When the reaction C2H3O2* + H2O → AcOH + OH* at a full inhibitor layer of acetic acid (bound by AcOH + OH* → C2H3O2* + H2O; 0.7 per nm²) on methylated amorphous SiO2 (a model of SiOCH), with 2.8 Si-CH3 and 1.4 OH per nm² (1.45 nm² cell, gas at 10 Pa) is calculated with transition-state theory on r²SCAN+rVV10 (remark: this method missed its lab check on layers' densities and losses; one patch of a glass that a learned potential made; the slab may have a lower form), the lg(r$_{net}$ / s⁻¹) per site, competing pathways excluded, T = 150 °C is -0.1, the lg(r$_{net}$ / s⁻¹) per site, competing pathways excluded, T = 250 °C is -0.2, the lg(r$_{net}$ / s⁻¹) per site, competing pathways excluded, T = 350 °C is -0.2 and the lg(r$_{net}$ / s⁻¹) per site, competing pathways excluded, T = 450 °C is -0.2. When the reaction [C4H10O3P]H* + Hf(OtBu)4 → [C4H10O3P]Hf(OtBu)3* + tBuOH (Hf(OtBu)4 = tetrakis(tert-butoxo)hafnium) at a full inhibitor layer of butylphosphonic acid (bound by BuPO3H2 + OH* → PC4H10O3* + H2O; 3.3 per nm²) on a-HfO$_2$ (6.7 OH/nm²) (1.19 nm² slab cell, gas phase at 10 Pa) is calculated with transition-state theory on ωB97M-V//r²SCAN+rVV10 (remark: not checked against measurements; crowded by its periodic images; one patch of a glass that a learned potential made; with estimated vibrations), the lg(r$_{net}$ / s⁻¹) per site, competing pathways excluded, T = 150 °C is -8.5, the lg(r$_{net}$ / s⁻¹) per site, competing pathways excluded, T = 250 °C is -8.1 and the lg(r$_{net}$ / s⁻¹) per site, competing pathways excluded, T = 350 °C is -7.9. We ran transition-state theory on HSE06-D3(BJ)//r²SCAN+rVV10 on the reaction O-H* + MoO2Cl2 → O-MoO2Cl* + HCl at a full inhibitor layer of dichlorodimethylsilane (bound by SiMe2Cl2 + H* → SiC2H6Cl* + HCl; 3.6 per nm²), less one molecule per cell, on amorphous Al2O3 with 7.2 OH per nm² (1.11 nm² cell, gas at 10 Pa) (remark: not checked against measurements; one patch of a glass that a learned potential made; the slab has a lower form; with estimated vibrations) and found that its lg(r$_{net}$ / s⁻¹) per site, competing pathways excluded, T = 250 °C is -6.6, its lg(r$_{net}$ / s⁻¹) per site, competing pathways excluded, T = 400 °C is -5.4 and its lg(r$_{net}$ / s⁻¹) per site, competing pathways excluded, T = 550 °C is -4.6. We ran transition-state theory on HSE06-D3(BJ)//r²SCAN+rVV10 on the reaction N-H* + SiH3(NSi2H6) → N-SiH2(NSi2H6)* + H2 on a-Si$_3$N$_4$ surface bearing 4.3 NH$_2$ groups and 4.3 NH groups per nm² (1.16 nm² slab cell, gas phase at 10 Pa) (remark: r2SCAN+rVV10 missed its lab check on sticking probabilities; a lower path may exist; an unconfirmed saddle; its edge-sharing tetrahedra may be unusually reactive; one patch of a glass that a learned potential made; the slab has a lower form; with estimated vibrations) and found that its lg(r$_{net}$ / s⁻¹) per site, competing pathways excluded, T = 150 °C is -2.6, its lg(r$_{net}$ / s⁻¹) per site, competing pathways excluded, T = 250 °C is -2.3, its lg(r$_{net}$ / s⁻¹) per site, competing pathways excluded, T = 350 °C is -2.2 and its lg(r$_{net}$ / s⁻¹) per site, competing pathways excluded, T = 450 °C is -2.0. When the reaction HfCp(NMe2)3 → Hf(C5H5)(NMe2)2* + NMe2* (HfCp(NMe2)3 = (cyclopentadienyl)tris(dimethylamido)hafnium) at a full inhibitor layer of acetylacetone (enol) (bound by Hacac → C5H7O2* + ½ H2; 2.7 per nm²), less one molecule per cell, on bare Cu(111) (1.48 nm² cell, gas at 10 Pa) is calculated with transition-state theory on r²SCAN+rVV10 (remark: not checked against measurements; an unconfirmed saddle; the inhibitors move aside, over an unknown barrier; the product can fall back, so it assumes a further step that takes 1 s; with estimated vibrations), the lg(r$_{net}$ / s⁻¹) per site, competing pathways excluded, T = 150 °C is -15.4, the lg(r$_{net}$ / s⁻¹) per site, competing pathways excluded, T = 250 °C is -15.7 and the lg(r$_{net}$ / s⁻¹) per site, competing pathways excluded, T = 350 °C is -16.0. When the reaction Hf(NEtMe)4 → C12H31HfN4* + H* (by C-H scission; Hf(NEtMe)4 = tetrakis(ethylmethylamido)hafnium) at a full inhibitor layer of aniline (bound by aniline → C6H6N* + ½ H2; 1.9 per nm²) on Ru(0001) (clean surface) (1.57 nm² slab cell, gas phase at 10 Pa) is calculated with transition-state theory on r²SCAN+rVV10 (remark: not checked against measurements; assumes that the H is carried off; with estimated vibrations), the lg(r$_{net}$ / s⁻¹) per site, competing pathways excluded, T = 150 °C is -1.0, the lg(r$_{net}$ / s⁻¹) per site, competing pathways excluded, T = 250 °C is -2.1 and the lg(r$_{net}$ / s⁻¹) per site, competing pathways excluded, T = 350 °C is -2.9. When the reaction Ru(tmm)(CO)3 → C7H5O3Ru* + H* (by C-H scission; Ru(tmm)(CO)3 = tricarbonyl(trimethylenemethane)ruthenium) at a full inhibitor layer of butanal (bound by butanal → C4H7O* + ½ H2; 5.9 per nm²), less one molecule per cell, on bare Mo(110) (1.54 nm² cell, gas at 10 Pa) is calculated with transition-state theory on r²SCAN+rVV10 (remark: not checked against measurements; an unconfirmed saddle; the inhibitors move aside, over an unknown barrier; with estimated vibrations), the lg(r$_{net}$ / s⁻¹) per site, competing pathways excluded, T = 150 °C is -21.1, the lg(r$_{net}$ / s⁻¹) per site, competing pathways excluded, T = 250 °C is -17.7 and the lg(r$_{net}$ / s⁻¹) per site, competing pathways excluded, T = 350 °C is -15.3. We ran transition-state theory on rev-vdW-DF2//r²SCAN+rVV10 on the reaction MoCl5 → MoCl4* + Cl* at a full inhibitor layer of methanethiol (bound by MeSH → CH3S* + ½ H2; 8.1 per nm²), less one molecule per cell, on W(110) (clean surface) (1.48 nm² slab cell, gas phase at 10 Pa) (remark: not checked against measurements; a product has no bond to the surface, and might desorb; each molecule is taken to wait as the bound ion; the adsorbed precursor is ionized, so this holds only at about one per cell; the product can fall back, so it assumes a further step that takes 1 s; the reference layer relaxed to a lower form; with estimated vibrations) and found that its lg(r$_{net}$ / s⁻¹) per site, competing pathways excluded, T = 250 °C is -8.1, its lg(r$_{net}$ / s⁻¹) per site, competing pathways excluded, T = 400 °C is -6.5 and its lg(r$_{net}$ / s⁻¹) per site, competing pathways excluded, T = 550 °C is -6.7. We ran transition-state theory on HSE06-D3(BJ)//r²SCAN+rVV10 on the reaction HfCp(OMe)3 → Hf(C5H5)(OMe)2* + OMe* (with one of the surface's OH pulled off it and onto the Hf; HfCp(OMe)3 = (cyclopentadienyl)trimethoxohafnium) on hydroxylated monoclinic ZrO$_2$($\bar{1}$11) with 4.5 bridging OH nm⁻² (1.33 nm² slab cell, gas phase at 10 Pa) (remark: r2SCAN+rVV10 missed its lab check on sticking probabilities; includes a rearrangement of the surface; the product can fall back, so it assumes a further step that takes 1 s; the product is barely a minimum; with estimated vibrations) and found that its lg(r$_{net}$ / s⁻¹) per site, competing pathways excluded, T = 150 °C is -11.0, its lg(r$_{net}$ / s⁻¹) per site, competing pathways excluded, T = 250 °C is -8.7, its lg(r$_{net}$ / s⁻¹) per site, competing pathways excluded, T = 350 °C is -7.1 and its lg(r$_{net}$ / s⁻¹) per site, competing pathways excluded, T = 450 °C is -5.9. When the reaction Ru(C6H6)(chd) → Ru(chd)* + C6H6* (Ru(C6H6)(chd) = (benzene)(1,3-cyclohexadiene)ruthenium) at a full inhibitor layer of bis(dimethylamino)dimethylsilane (bound by SiMe2(NMe2)2 → SiC4H12N* + C2H6N*; 1.1 per nm²) on bare TiN(100) (1.78 nm² cell, gas at 10 Pa) is calculated with transition-state theory on r²SCAN+rVV10 (remark: not checked against measurements; a by-product's leaving isn't counted; an unconfirmed saddle; its electronic state is in doubt; the product can fall back, so it assumes a further step that takes 1 s; with estimated vibrations), the lg(r$_{net}$ / s⁻¹) per site, competing pathways excluded, T = 150 °C is -13.3, the lg(r$_{net}$ / s⁻¹) per site, competing pathways excluded, T = 250 °C is -11.0 and the lg(r$_{net}$ / s⁻¹) per site, competing pathways excluded, T = 350 °C is -10.3.